DFT results

At the harmonic transition-state theory on RPBE//rev-vdW-DF2 level, the surface reaction SiCl2OH(ad) → SiCl2(ad) + OH(ad) on Si-terminated MoSi2(10-11) (hexagonal phase) shows a log10 of the forward rate constant in s⁻¹ (200 °C) of 11.5, a log10 of the forward rate constant in s⁻¹ (300 °C) of 11.7, a log10 of the forward rate constant in s⁻¹ (400 °C) of 11.9 and a log10 of the backward rate constant in s⁻¹ (300 °C, per site at unit coverages) of 10.8. At the r²SCAN level, the Σ5 (310)[001] symmetric tilt grain boundary in rutile TiO2 (remark: not checked against measurements) shows a work of cleaving the perfect crystal on the boundary's planes of 2.58 J/m². At the r2SCAN-D4//ωB97X-D3(BJ) level, In(OH)3 → In(OH)2 + OH (gas phase) (remark: not checked against measurements) shows a bond dissociation energy at 0 K of 3.32 eV. At the optB88-vdW//rev-vdW-DF2 level, tetragonal iridium dioxide [P42/mnm] (remark: not checked against measurements) shows a harmonic enthalpy of formation at 298 K (from solid Ir and O2 gas at 1 bar) of -1.003 eV/atom. According to transition-state theory on rev-vdW-DF2//r2SCAN+rVV10, the reaction [C4H12NSi]* + Ru(chd)(CO)3 → [C4H12NSi]Ru(chd)(CO)2* + CO (Ru(chd)(CO)3 = tricarbonyl(1,3-cyclohexadiene)ruthenium) at a full inhibitor layer of bis(dimethylamino)dimethylsilane (bound by SiMe2(NMe2)2 + H* → SiC4H12N* + C2H7N; 2.1 per nm²), less one molecule per cell, on amorphous SiO2 with 4.1 OH/nm² (A = 1.45 nm², P = 10 Pa) (remark: not checked against measurements; an unconfirmed saddle; one patch of a glass that a learned potential made; the reference layer relaxed to a lower form; the slab has a lower form; with estimated vibrations) has a log10 of the net rate per site in s⁻¹, ignoring competing reactions (150 °C) of -17.0, a log10 of the net rate per site in s⁻¹, ignoring competing reactions (250 °C) of -13.7 and a log10 of the net rate per site in s⁻¹, ignoring competing reactions (350 °C) of -11.4. At the PBEsol ΔSCF on r2SCAN+rVV10 geometries level, a Cl atom (in C2H6ClSi; bonded to Si, and to Ni of the surface) of reacted SiMe2Cl2 (split into C2H6ClSi (on Ni and Si) and Cl (on Si)) on bare NiSi(010), in the setting Pnma, whose b is the shortest axis (coverage 0.89 per nm²) (remark: its lab check passed, but had no case like this; the thin slab distorts; the surface is metastable, as it has a lower form; other products may be lower) shows a core-level Cl 2p3/2 binding energy (from the Fermi level, calibrated to one measured line) of 199.39 eV. According to HSE06 on r2SCAN geometries, an O atom (bonded to 3 Ga; 2.80 Å from the defect) at an O vacancy holding two H (charge +2; as one H on metal and a hydroxyl; the missing O was bonded to 2 Ga and 2 Zn; nearest metals Ga at 1.8 Å, Zn at 2.2 Å, Ga at 2.3 Å, Zn at 2.5 Å and Ga at 3.2 Å) in amorphous Ga-Zn oxide (Ga:Zn = 5:1) (remark: such values missed their lab check; a learned potential made the glass) has a quadrupole coupling C_Q of ¹⁷O of 6.62 MHz. According to transition-state theory on r2SCAN+rVV10, the reaction Si-O + H2O → Si-OH + H-O of one molecule with one Si-O bond in amorphous Y2Si2O7 network (at one 1.62 Å bond between the attacked Si (bonded to 4 O) and the leaving O (bonded to 1 Si and 2 Y, at 94° and 126° to the bond), selected for its low transition state) (remark: not checked against measurements; a learned potential made the glass; other bonds change too; may be several orders of magnitude too high; the search is unsure in glasses with a metal; includes the molecule's move from another atom, where it may react more easily; the attacked bond doesn't fully break; no tunnelling or back reaction) has a log10 of the rate constant in s⁻¹ (once the molecule is beside the bond, 25 °C) of -9.9. According to r2SCAN + T-matrix, Bi on Si's site in zinc-blende GeSi [F-43m] (ordered model, charge +1) (remark: not checked against measurements; the real, disordered material conducts heat much less well) has a resonant phonon-scattering frequency of 1.8 THz. According to r2SCAN with HSE06 band edges, interstitial H in rhombohedral BaTiO3 [R3m] (with the pure elements as reservoirs) (remark: a lower state may be missing; not checked against measurements) has a formation energy with Fermi level in mid gap of -0.25 eV and a most stable charge with Fermi level in mid gap of 1 e. According to HSE06 (partly with r2SCAN force constants), rutile stannic oxide [P42/mnm] has a highest phonon frequency of 23.3 THz, a direction-averaged slow transverse sound speed of 3.41 km/s, a direction-averaged fast transverse sound speed of 4.44 km/s and a direction-averaged longitudinal sound speed of 7.35 km/s. At the rev-vdW-DF2 level, the reaction Al(CH3)2Cl* + ScI3* → Al(CH3)2ClI* + ScI2* on Al/Sc-terminated Al3Sc(111) (remark: this method missed its lab check; only an estimate, as no saddle converged) shows an activation barrier from the separately adsorbed reactants of 1.31 eV. According to r2SCAN on PBEsol geometries, randomly placed Ru atoms on Rh sites in RhAl [Pm-3m] (2.8 per 100 lattice sites, or 6% of the Rh sites) has a density of states at the Fermi level of 0.19 states/(eV atom). According to r2SCAN+rVV10, Ta(NMe2)5 adsorbed on bare Ru(0001) (coverage 0.99 per nm², reacted: split into TaC8H24N4 (on Ru) and C2H6N (on Ru), 1 Ta-N bond opened) (remark: this method missed its lab check; other products may be lower) has a reactive adsorption energy from the gas (negative if exothermic) of -3.23 eV. According to HSE06 on r2SCAN geometries, an O vacancy holding one H (charge 0; as H on metal; the missing O was bonded to 2 In, 1 Ga and 1 Zn; nearest metals In at 1.9 Å, In at 2.1 Å, Zn at 2.2 Å, Ga at 3.3 Å and Ga at 3.4 Å) in amorphous form of InGaZnO4 (remark: not checked against measurements; a learned potential made the glass; it may ionize in a larger cell; this form is never the stable one in HSE06) has a standard deviation of the whole ESR pattern from In, Ga and H hyperfine splittings of 396.4 mT, a standard deviation of the whole ESR pattern from In, Ga and H hyperfine splittings (without the nucleus that adds most) of 44.8 mT and a participation ratio of the spin (as a share of a cell of about 170 atoms) of 0.038. According to PBEsol on HSE06 geometries, Fe on Ga's site next to interstitial H in wurtzite GaN [P63mc] (charge 0, spin 2, about Cs symmetry, nucleus: N with 3 Ga at 1.92 to 1.94 Å and 1 Fe at 1.94 Å, 1.94 Å from the atom with the most spin) has an isotropic ¹⁴N hyperfine coupling a of 1.97 MHz, an axial ¹⁴N hyperfine coupling b (A∥ = a + 2b) of 0.63 MHz, a quadrupole coupling eQVzz/h of ¹⁴N of -1.13 MHz and a net spin on the atom (in its Voronoi cell) of 0.150 electrons.